Simulation summary

GAM predicts that the LuBiO3 (100) surface (Pnma, No. 62) (12.2 Å film) has an electron affinity of 3.10 eV.
r2SCAN+SOC predicts that the (11-20) surface of Rb2LiAlF6 (P-3m1) (5.9 Å film) has an electron affinity of 0.91 eV.
MS0 predicts that the (110) surface of RbInPo (Cmcm) (8.9 Å film) has an electron affinity of 3.68 eV.
HSE12 predicts that the CsAuF6 (11-20) surface (R-3m, No. 166) (8.1 Å film) has an electron affinity of 5.70 eV.
r²SCAN gives the Cs3K2AgSb2 (11-20) surface (R-3m, No. 166) (9.3 Å film) an electron affinity of 2.05 eV.
r²SCAN gives a sheet of InSe an electron affinity of 4.27 eV.
r²SCAN gives the AcBr2I (001) surface (Cmcm, No. 63) (9.5 Å film) an electron affinity of 3.10 eV.
PBEsol predicts that the K2NaNbSe4 (100) surface (I-42m, No. 121) (12.0 Å film) has an electron affinity of 4.00 eV.
r2SCAN+SOC gives the (100) surface of Y2Sc2AlN5 (C2/m) (14.1 Å film) an electron affinity of 2.75 eV.
HISS predicts that the CaPtP (110) surface (Pmc21, No. 26) (7.7 Å film) has an electron affinity of 3.23 eV.
r2SCAN+D3(BJ)-ATM predicts that the ordered InAs0.2Sb0.8 (010) surface (Cm, No. 8) (4.6 Å film) has an electron affinity of 3.68 eV.
PBEsol+D3(BJ) predicts that the ordered Ba0.25Sr0.75S (110) surface (P4/mmm, No. 123) (9.1 Å film) has an electron affinity of 1.66 eV.